First-principles data

Ni2AuAl [#123], using the Ni2AuGa cell parameters / r2SCAN meta-GGA / Fermi velocity averaged over the Fermi surface: 2.710 10⁵ m/s / largest on-site spin moment: 0.000 μB
W2CuGa [#47] / DFT (PBEsol) (remark: doubtful) / Fermi velocity averaged over the Fermi surface: 5.349 10⁵ m/s
BaNa2La [#123] / DFT (PBEsol) (remark: doubtful) / Fermi velocity averaged over the Fermi surface: 2.535 10⁵ m/s
NbZn [P21/m] / r2SCAN+rVV10 (remark: doubtful) / Fermi velocity averaged over the Fermi surface: 3.265 10⁵ m/s